First-principles data

glassy InGaZnO4, O atom (bonded to 2 In and 2 Zn; 3.49 Å from the defect) at an O vacancy holding two H (charge 0; as one H on metal and a hydroxyl; the missing O was bonded to 3 In; nearest metals In at 2.0 Å, In at 2.1 Å, In at 2.3 Å, Zn at 3.0 Å and Zn at 3.2 Å) by LAK on r2SCAN geometries (remark: such values missed their lab check; a learned potential made the glass; it may ionize in a larger cell; includes a lasting rearrangement of the glass; the sign means little, as η is near 1) -> ¹⁷O quadrupole coupling constant (C_Q) -2.07 MHz